Compound; Space group; Case; Method; Remark; Result
wurtzite AlN; P63mc; Pt on Al's site; r2SCAN; -; "distance from the Pt atom to its nearest neighbour, N (charge -1) 2.08 Å; displacement of the Pt atom from the lattice site (charge -1) 0.24 Å; distance from the Pt atom to its nearest neighbour, N (charge -2) 2.06 Å; displacement of the Pt atom from the lattice site (charge -2) 0.49 Å; distance from the Pt atom to its nearest neighbour, N (charge -3) 2.11 Å; displacement of the Pt atom from the lattice site (charge -3) 0.58 Å"
β-Si₃N₄; -; Pt in an interstitial position; r2SCAN; this charge state isn't settled; distance from the Pt atom to its nearest neighbour, N (charge +2) 2.42 Å
h-BN; P63/mmc; interstitial Pt; HSE06; -; "distance from the Pt atom to its nearest neighbour, N (charge +2) 2.18 Å; distance from the Pt atom to its nearest neighbour, N (charge +1) 2.09 Å; distance from the Pt atom to its nearest neighbour, N (charge 0) 2.07 Å; distance from the Pt atom to its nearest neighbour, B (charge -2) 2.12 Å"